Computed values

Crystal & Space group & System & Theory & Remark & Result \\
\hline
cell of 16 MgO formula units in the NaCl structure with 8 Be substituting for Mg & - & monodomain at 0 K and constant strain, one unstressed quasi-random configuration, SG P1, pseudocubic lattice parameters a ≤ b ≤ c & r²SCAN+rVV10 with PBEsol's Born charges and ε∞ & this method missed its lab check; the rock-salt cell is probably only metastable; the rock-salt cell is far from its ideal form; r2SCAN+rVV10 misses the rise in permittivity seen in real (Be,Mg)O films & directionally averaged static relative permittivity ε_r 8.95; static κ along the a axis 9.39; static permittivity in the b direction 8.37; zero-frequency relative permittivity for E ∥ c 9.09 \\
Ti substituting for Si at the coincidence interface of C54 TiSi2(001) with Ru(0001) & - & one antisite atom per 0.79 nm², matched at 1:3 surface cells, rotated by 29.9°, Ru strained by 2% and 1.4%, with a the shortest axis and c the longest & PBEsol & the same calculation in r2SCAN missed its lab check; an idealized interface, with no sites tried inside the Ru; the conductor would break within itself first & Rice–Wang work-of-separation change per antisite atom with the antisite on the Ru fracture surface, negative if embrittling -0.08 eV \\
LaAlO3 in non-crystalline form & - & one He atom, deepest energy well in a single cell, centered 2.38 Å from the closest atom of the undisturbed matrix, with a closest contact of 2.55 Å between He and O & rev-vdW-DF2 on r²SCAN+rVV10 geometries & not checked against measurements; a learned potential made the glass & energy of solution from the gas phase (negative if energetically favourable) 0.19 eV \\
polar orthorhombic (Pca21) HfO2 with La on 6.25% of the cation sites and compensating vacancies on 1.56% of the O sites & - & (001) thin film, in-plane biaxial strain -3%, one Hf30La2O63 quasirandom supercell, homogeneous ferroelectric switching along the polar/spacer layer-exchange path & PBEsol & not checked against measurements & polarization switching barrier 77.3 meV per formula unit; relative energy of the reversed state (initial state = 0, dopants not redistributed) 43.9 meV per formula unit; P_sp (half the switching charge along c) 58.9 μC/cm² \\
tungsten disilicide & I4/mmm, #139 & Be diffusing by the vacancy mechanism, at a Si lattice site with a paired Si vacancy, rich limits bounded by the pure elements or by spontaneously forming vacancies, no competing compounds included & PBEsol on r²SCAN geometries & the same calculation in r2SCAN missed its lab check; may not be converged with the cell's size; diffusion in real samples may be far faster & diffusion activation energy at the equilibrium vacancy concentration under W-rich conditions 2.68 eV; diffusion activation energy at the equilibrium vacancy concentration under Si-rich conditions 3.35 eV \\
Ge dangling bond backed by two Si and one Ge near the interface of SiO2 on relaxed Si0.25Ge0.75(001) & - & 1.4 Å into the Si0.25Ge0.75 from interface 1, total charge 0, reaction: Ge• + HCl → Ge-Cl + H & HSE06 & one path at one site in one model; not checked against measurements & reaction energy ΔE_r with non-interacting reactants and non-interacting products 1.66 eV \\
Pca2₁ Hf0.5Zr0.5O2 with Ca on 6.25% and Ta on 12.5% of the cation sites & - & zero stress, one Hf13Zr13Ta4Ca2O64 special quasirandom structure (SQS) & r²SCAN+rVV10 & - & cell volume normalized per cation site 33.51 Å3; average polar anion displacement relative to the fluorite structure 0.283 Å \\
amorphous indium gallium oxide with an atomic In:Ga ratio of 2:1 & - & O atom (bonded to 4 In; 3.44 Å from the defect) at an O vacancy (charge 0; the missing O was bonded to 1 In and 2 Ga; nearest metals In at 1.5 Å, Ga at 1.9 Å, In at 3.2 Å, Ga at 3.2 Å and Ga at 3.4 Å) & HSE06 on r²SCAN geometries & such values missed their lab check; a learned potential made the glass; includes a lasting rearrangement of the glass & ¹⁷O quadrupolar coupling constant C_Q 0.85 MHz \\
one In atom on free-standing monolayer 1H-MoS2 with O substituting both S atoms of one column & - & - & r²SCAN+rVV10 & this method missed its lab check & depth of the deepest binding site below the free-atom energy (positive if bound) 1.85 eV; E_TS − E_free atom for penetration through the sheet 4.77 eV; lowest-energy-site energy with respect to bulk indium 0.79 eV; energy at the through-sheet saddle point with respect to bulk indium 7.41 eV; energy relative to an adatom on the pristine sheet at its deepest site -0.45 eV; transition-state energy for passing through the sheet, relative to an adatom on the pristine sheet 6.17 eV \\
reactant-side complex (gas-phase ligand exchange, NbH3Cl2 + BH3 → NbH4Cl + BH2Cl) & - & S = 0 & ωB97X-D3(BJ) & - & Nb-Cl bond length (bond that breaks during the reaction) 2.31 Å; Mayer bond order (MBO) of the Nb–Cl bond cleaved during the reaction 1.07; B-H bond length (bond that breaks during the reaction) 1.28 Å; Mayer bond order (MBO) of the B–H bond cleaved during the reaction 0.64; Nb–H distance (bond formed in the reaction) 1.96 Å; Mayer bond order (MBO) of the Nb–H bond created during the reaction 0.33 \\
one Sc atom filling a single Ni vacancy 1.4 Å beneath the Al-terminated (100) facet of NiAl & - & - & RPBE on rescaled rev-vdW-DF2 geometries & the same calculation in rev-vdW-DF2 missed its lab check on pure metals; the clean slab may be magnetic; metastable, as a structure with a displaced host atom lies lower & E_f(Sc_Ni) vs. solid Sc and FM bulk Ni 1.29 eV \\
bare Ti(0001) substrate & - & ordered monolayer of the thiol C6H6S (R-SH → RS* + ½ H2, R = phenyl), 3.85 molecules per square nanometre, with 2 in the computational cell & rev-vdW-DF2 & this kind of calculation missed its lab check; r2SCAN+rVV10's magnetism here may be an artefact; such tilts were far too large; a ring has leant over, and binds through its carbons; a packing with broken molecules is lower, so the layer may not last; without spin, though the layer may be magnetic & mean polar angle of the tail axes w.r.t. the surface normal 48.5 ° \\
am-Ga2O3 & - & Ga atom (bonded to 5 O; 3.82 Å from the defect) at interstitial H (charge -1; as a hydroxyl; nearest metals Ga at 2.4 Å, Ga at 2.4 Å, Ga at 2.5 Å, Ga at 3.0 Å and Ga at 3.2 Å) & HSE06 on r²SCAN geometries & such values missed their lab check; a learned potential made the glass; metals trap two of the electrons & ⁷¹Ga NMR quadrupolar coupling parameter C_Q 22.4 MHz \\
wurtzite Al0.67Sc0.33N(0001) thin-film capacitor with its top and bottom Pt(111) electrodes shorted together & - & 8 cation planes thick, ordered alloy with zigzag chains of the rarer cation, fcc Pt strained to fit the film, abrupt single-domain model, polarized from bottom to top, with one added N atom in the layer of cation plane 4 from the bottom, one per 55 Å², neutral cell, planes counted from the interface that the polarization points away from & r²SCAN+rVV10 & not checked against measurements & layer-averaged cation Bader charge (cation layer 7) 2.23 e; layer-averaged cation Bader charge (cation layer 8) 2.19 e \\
amorphous SiO2 with 4.1 OH per nm² & - & C atom (bonded to 3 H and C; one of 8 alike) of intact adsorbed Hf(OiPr)4, coverage 0.34 per nm² & r²SCAN ΔSCF on r²SCAN+rVV10 geometries & not checked against measurements; one small patch, and a learned potential made the glass; the surface is metastable, as it has a lower form; at best metastable, as a reacted form is lower & core-level C 1s binding-energy shift (relative to C bonded to 3 H and C in gaseous Hf(OiPr)4) -0.21 eV; initial-state part of the C 1s shift (relative to C bonded to 3 H and C in gaseous Hf(OiPr)4) 0.26 eV; final-state (screening) part of the C 1s shift (relative to C bonded to 3 H and C in gaseous Hf(OiPr)4) -0.47 eV \\
isolated Ca atom on substrate-free 1T-SnS2 single layer with a cross-layer S vacancy pair on nearest-neighbour top and bottom sites & - & - & rev-vdW-DF2 on r²SCAN+rVV10 geometries & not checked against measurements; may not be converged & through-plane migration barrier across the sheet from the landing site 2.17 eV \\
(10-10) surface of AlN with one NH2 group bonded to each outermost aluminum and one hydrogen atom to each outermost nitrogen & - & band of the Al-N stretch of NH2 bonded to Al and Hf (2 modes per cell) at the reacting site after the step N-H* + N-Hf(NH2)3* → (N)2Hf(NH2)2* + NH3 (earlier: HfCl4 binds at N-H and loses Cl as HCl, then NH3 replaces the grafted group's Cl with NH2, releasing HCl (three times)), 0.9 nm² surface cell & rev-vdW-DF2 & the product may have lower forms & harmonic vibrational frequency (intensity-weighted average) 612 1/cm \\
β-Si3N4(0001) with 6.0 NH2 and 6.0 NH per nm² & - & band of the antisymmetric N-H stretch of NH2 bonded to Hf (the higher in wavenumber of 2 such; one mode per cell) at the reacting site after the step N-H* + N-Hf(NH2)3* → (N)2Hf(NH2)2* + NH3 (earlier: HfCl4 binds at N-H and loses Cl as HCl, then NH3 replaces the grafted group's Cl with NH2, releasing HCl (three times)), 1.5 nm² cell & rev-vdW-DF2 & the product may have lower forms & mean internuclear distance r of the bonds taking part in the stretch 1.020 Å \\
amorphous indium gallium oxide with an atomic In:Ga ratio of 3:1 & - & O atom (bonded to 1 In and 2 Ga at 1.83 to 2.09 Å), defect-free, melt-quenched sample 7 & r2SCAN & such values missed their lab check; a learned potential made the glass & ¹⁷O quadrupolar coupling constant C_Q 5.09 MHz; EFG tensor asymmetry 0.20 \\
pristine α-MoO3(010) & - & recoil ejection of O from the surface, O bonded to 2 Mo atoms of the slab and 1.95 Å lower than the highest atom, initial velocity along the outward normal, 1.29 nm² supercell, T = 0 K & r2SCAN & - & mean length of its O-Mo bonds to the surface before the kick 1.97 Å; pre-kick Bader charge of the kicked O -0.86 e; mean Bader charge on the bonded Mo neighbors before the kick 2.46 e \\
(2×2)-O_fcc/Ir(111) at θ_O = 0.25 & - & surface Ir atom (bonded to O and 9 Ir, and to Sn of the adsorbate; 1.2 Å below the adsorbate-free surface's top heavy atom; one of 3 alike) beside reacted SnCl4 (split into ClSn (on Ir) and 3 × Cl (on Ir)), at a coverage of 0.98/nm² & PBEsol ΔSCF on r²SCAN+rVV10 geometries & its lab check passed, but had no case like this; other products may be lower & Ir 4f7/2 binding energy (referenced to the Fermi level, calibrated to one measured line) 60.62 eV; ΔBE(Ir 4f7/2) vs. the substrate peak -0.18 eV \\
the aqueous cleavage of the Si-Ge bond of SiH(GeH3)2-GeH3 (a cluster model of SiGe) by NH2O⁻ & - & 3 further explicit waters, etchant at 1 mol/L, associative path & LC-ωPBE-D3(BJ)/SMD//B3LYP-D4 & this method missed its lab check; the change with temperature is unreliable; ωB97M-V's barriers for Ge and SiGe are far above those from measured etch rates & log10 of the Eyring rate constant per bond (s⁻¹) at 80 °C and 1 M etchant -0.1 \\
fluorinated m-HfO2(001) with 7.6 bridging F/nm² & - & surface O atom (bonded to N of the adsorbate; 2.2 Å above the adsorbate-free surface's top heavy atom) beside reacted NF3 (split into NO (with O from the slab, with no bond to the surface) and 3 × F (on Hf)), at a coverage of 0.95/nm² & r²SCAN+rVV10 & one of several forms of this termination; the surface is metastable, as it has a lower form; other products may be lower & O–N(ads) bond length 1.10 Å \\
MoH2Cp2 adsorbed on Mo(110) precovered with 6.8 O per nm² & - & supercell area of 1.75 nm² & rev-vdW-DF2 & this method missed its lab check on clean surfaces; an adsorbate's ring lies on the surface, and has nearly left its metal; an adsorbed state may be short-lived; it may split as it lands & weakening of adsorption relative to the clean surface (positive if weaker) 0.67 eV \\
bare InP(110) & - & surface In atom (bonded to 3 P, and to Ru of the adsorbate; 0.2 Å below the adsorbate-free surface's top heavy atom) beside reacted RuO4 (split into O3Ru (on In and P) and O (on In and P)), coverage 0.68 per nm² & HSE06 ΔSCF on r²SCAN+rVV10 geometries & its lab check passed, but had no case like this; its calibration, in a metal, may not carry over; other products may be lower & BE(In 3d5/2) relative to E_vac of the surface prior to adsorption (single-line experimental calibration) 448.77 eV \\
gas-phase formation of Ti(SiCl3)(CH3)Cl2 and HCl from Ti(CH3)Cl3 and SiHCl3 by silylation & - & - & r²SCAN-D4//ωB97X-D3(BJ) & not checked against measurements; the saddle lies below the separated products & enthalpy barrier at 298 K with respect to the free reactants on the singlet potential energy surface 181.6 kJ mol⁻¹ \\
the gas-phase addition CrO2Cl2 + NH3 → Cr(NH2O)(OH)Cl2 & - & - & transition-state theory with Eckart tunneling on ωB97M-V//ωB97X-D3(BJ) & not checked against measurements; spin-contaminated; part of the path wasn't followed, so the barrier may be higher; one step's saddle wasn't found in DFT; needs a change of spin, so may be far slower; may be far slower at low pressure & decadic logarithm of the fraction of reactive collisions for the singlet pathway in the infinite-pressure limit at 100 °C -14.3; decadic logarithm of the fraction of reactive collisions for the singlet pathway in the infinite-pressure limit at 200 °C -12.1; decadic logarithm of the fraction of reactive collisions for the singlet pathway in the infinite-pressure limit at 300 °C -10.7; decadic logarithm of the fraction of reactive collisions for the singlet pathway in the infinite-pressure limit at 400 °C -9.6 \\
N_i near the a-HfO2/a-InGaZn4O7 interface & - & 0.6 Å into the amorphous HfO2 from interface 2, bonded to 3 O at charge +5, bonded to 1 Hf + 1 In + 1 O + 1 Zn at charge -1 & HSE06 & one site in one model; its depth differs with its charge & net spin moment of the cell at charge +5 0.00 Bohr magnetons; nearest-neighbor distance of the N atom, to O, charge state +5 1.219 Å; net atomic charge on the N atom from IAO population analysis, charge state +5 0.79 e \\
bare Co(0001) & - & ordered monolayer of the alcohol C18H38O (R-OH → RO* + ½ H2, R = octadecyl), 4.76 molecules per nm², 1 per cell & rev-vdW-DF2 & - & number of tail bonds in the gauche conformation 0 per cell; average number of bonds between adsorbate and surface, N_b 3 per molecule; mean bond length between adsorbate O and surface Co 1.99 Å \\
gas-phase conversion of Ru(OH)2F3 to Ru(OH)3F2 via protonolysis by H2O with release of HF & - & - & PW6B95-D3(BJ)//ωB97X-D3(BJ) & the same calculation in ωB97M-V missed its lab check on transition metals' reaction enthalpies & H(products) − H(reactants) at 298 K -24.6 kJ mol⁻¹ \\
a-In–Ga–Zn–O with cation ratio In:Ga:Zn = 2:1:3 & - & Zn atom (bonded to 4 O at 1.89 to 2.04 Å), defect-free, melt-quenched sample 6 & r2SCAN & such values missed their lab check; a learned potential made the glass & ⁶⁷Zn NQCC (C_Q) -20.5 MHz; EFG tensor asymmetry 0.81 \\
OsAl & Pm-3m & free-standing 0.21 nm thick (110) film, 1 atomic layer & r2SCAN & the relaxation wasn't fully converged; magnetic here, unlike the bulk, perhaps spuriously & density of states at the Fermi level 0.591 states/(eV atom) \\